At the RPBE ΔSCF on r2SCAN+rVV10 geometries level, a surface Pt atom (bonded to 9 Pt, and to W of the adsorbate; 0.1 Å above the adsorbate-free surface's top heavy atom; one of 3 alike) beside the adsorbed product of the step WCl5 → WCl4* + Cl* on bare Pt(111) slab (surface coverage 0.94 nm⁻²) (remark: its lab check passed, but had no case like this; the program warned about the relaxation's electronic state; the product may have lower forms) shows a core-level Pt 4f7/2 binding energy (from the Fermi level, calibrated to one measured line) of 71.28 eV and a core-level Pt 4f7/2 binding-energy shift (relative to the substrate's own line) of 0.21 eV.